Simulation summary

Compound; Symmetry; System; Functional; Remark; Result
He + Cd system (two neutral atoms in free space); -; head-on impact, CM-frame energies, lowest electronic state obtained; scalar-relativistic Hartree-Fock; not checked against measurements; "apsis of the collision at 1000 eV 0.2786 Å; apsis of the collision at 3000 eV 0.157 Å"
bare Cu2O(111); -; ordered monolayer of the carboxylic acid C7H6O2 (R-COOH → RCOO* + H*, R = phenyl, H* on a surface anion); r2SCAN+rVV10 on rev-vdW-DF2 geometries; "not checked against measurements; a non-stoichiometric surface may be more stable; a small difference, which magnifies errors; at one density or more, not every molecule is bonded to the surface; at one density or more, protons moved, so the layer isn't quite the equation's product; at one density or more, includes a rearrangement of the surface"; ΔE_rxn per additional molecule for a coverage change from 3.23 to 4.84 nm⁻² (exothermic if negative) -1.3 eV
amorphous Al2O3 surface with F at an areal density of 7.2 atoms/nm²; -; F atom (bonded to Al of the surface) of intact adsorbed NF3, at a coverage of 0.90/nm²; r2SCAN on r2SCAN+rVV10 geometries; "one small patch, and a learned potential made the glass; the surface is metastable, as it has a lower form; partly dissociated, with a bond stretched by over 18%; at best metastable, as a reacted form is lower"; F Bader charge (ground state) -0.51 e
4H-SiC; P63mc; interstitial Mn, 4H polytype, charge +1, no free-carrier scattering, 1e20 defects/cm³; PBEsol (partly with r2SCAN force constants) + T-matrix and Boltzmann transport; "the same calculation in r2SCAN missed its lab check on dopants that give free carriers; the defect's scattering is probably a little low"; "300 K lattice thermal conductivity k⊥c 221 W m-1 K-1; phonon thermal conductivity parallel to the c-axis at room temperature 193 W m-1 K-1"
hydroxylated m-HfO2(-111) with terminal and bridging OH coverages of 2.3 and 2.3 nm⁻²; -; "O atom (in C7H12HfNO; bonded to H and Hf, and to Hf of the surface) of the adsorbed product of the step O-Hf(C5H5)(NMe2)2* + H2O → O-Hf(C5H5)(NMe2)(OH)* + HNMe2 (earlier: HfCp(NMe2)3 binds at O-H and loses NMe2 as HNMe2), at a coverage of 0.76/nm²"; HSE06 ΔSCF on r2SCAN+rVV10 geometries; "its lab check passed, but had no case like this; the product may have lower forms"; "BE(O 1s) relative to E_vac of the surface prior to adsorption (single-line experimental calibration) 537.31 eV; XPS chemical shift of O 1s from the substrate component 2.11 eV"
aqueous species Hf(C6H6O7)(H2O)5²⁺; -; "dodecahedral, singlet, ligand bound by 1 alcohol OH and 2 carboxyl O, protonated at carboxyl O and coordinated alcohol O; ligand, in any protonation state: citrate"; B3LYP-D4/C-PCM with no outer waters; -; "shortest Hf–ligand bond distance among the carboxyl O donors 2.099 Å; length of the longest hafnium–carboxyl oxygen bond 2.124 Å; bond length from Hf to the ligand's alcohol OH 2.264 Å; minimum Hf–O(H2O) bond distance 2.207 Å; longest Hf–O(H2O) bond 2.295 Å"
substrate-free ZrO2 film 8 cation layers thick, cut parallel to the (110) plane of the tetragonal P42/nmc crystal; -; orientation given for a 3.6 × 3.6 × 5.2 Å bulk cell, each surface carrying 2 adsorbed H2O per 26 Å²; HSE06 on r2SCAN+rVV10 geometries; the same calculation in r2SCAN+rVV10 missed its lab check; "surface energy per unit area (mean of both faces, relative to the crystal and free H2O at 0 K) -0.1 J/m²; average adsorption energy E_ads per H2O molecule, referenced to the clean slab (negative if favourable) -1.494 eV"
bare Mo(110) surface; -; "reaction Mo(PhEt)2 → C16H19Mo* + H* (by C-H scission; Mo(PhEt)2 = bis(ethylbenzene)molybdenum) at a full inhibitor layer of trimethoxy(propyl)silane (bound by Si(nPr)(OMe)3 → SiC5H13O2* + CH2O* + ½ H2; 2.0 per nm²), cell footprint 1.54 nm², gas pressure set to 10 Pa"; transition-state theory on optB88-vdW//r2SCAN+rVV10; "not checked against measurements; an unconfirmed saddle; with estimated vibrations"; "Arrhenius Ea of the reaction from the adsorbed state at 250 °C 1.19 eV; log k (base 10, k in s⁻¹) for the surface reaction from the adsorbed state at 250 °C 1.0; decadic logarithm of the reverse reaction rate constant, k in s⁻¹, at 250 °C 2.5; log10 of the probability of reaction per gas-surface collision at 250 °C -8.0"
a-InGaZnO4 at a low density of 5.53 g/cm³; -; O atom (bonded to 3 In and 1 Zn at 1.99 to 2.30 Å), non-defective cell, melt-quench realization 8; r2SCAN with semicore states; "such values missed their lab check; a learned potential made the glass"; ¹⁷O NMR quadrupolar coupling parameter C_Q -1.02 MHz
the reaction Si3H8* + Br* → SiH3SiH2SiH2* + HBr* on Si-terminated Mo3Si(110); -; -; harmonic transition-state theory on rev-vdW-DF2; "this method missed its lab check on barriers; an adsorbate has partly split"; log10 kb (s⁻¹ per site, unit coverages) at 300 °C 10.8
reaction Ru(C6H6)(chd)(g) + 5/2 (CH3)3CNH2(g) → Ru(s) + 39/4 C2H4(g) + 5/2 HCN(g); -; chd: 1,3-cyclohexadiene; RPBE//rev-vdW-DF2; this method missed its lab check, putting depositions too far uphill; "ZPE-uncorrected reaction energy (electronic energies only) 8.01 eV; free energy of reaction, ΔGr, at 200 °C and a partial pressure of 1 bar for each gas 0.02 eV; free energy of reaction, ΔGr, at 300 °C and a partial pressure of 1 bar for each gas -1.45 eV; free energy of reaction, ΔGr, at 400 °C and a partial pressure of 1 bar for each gas -2.91 eV"
c-Si; -; substitutional Cd, charge 0, spin 1, about C3v symmetry, nucleus: Cd with 4 Si at 2.47 to 2.58 Å, part of the defect, 2.57 Å from the atom with the most spin; r2SCAN on HSE06 geometries; "the ground state is unsure; the isotropic part lacks core polarization"; "¹¹¹Cd isotropic hyperfine coupling constant 136 MHz; ¹¹¹Cd dipolar hyperfine constant A_dip (A∥ = A_iso + 2A_dip) 32.2 MHz"